DFT results

Compound, Symmetry, Functional, Formation energy [eV/atom]
Li1 O4 P1 Zn1, "I-4, No. 82", HSE06 hybrid DFT, -2.31